Simulation summary

1. bare (110) face of NiAl, surface Ni atom (bonded to 6 Al and 4 Ni, and to C of the adsorbate; level with the adsorbate-free surface's top heavy atom) beside reacted Cr(CO)6 (split into C5CrO5 (on Al and Ni) and CO (on Ni)), 1.08 nm⁻² coverage: r²SCAN+rVV10 (remark: other products may be lower) min. Ni-Al bond distance 2.45 Å, max. Ni-Al bond distance 2.55 Å, d_min(Ni–Ni) 2.83 Å, longest Ni-Ni bond distance 2.98 Å, Ni(surface)-C(adsorbate) bond distance 1.75 Å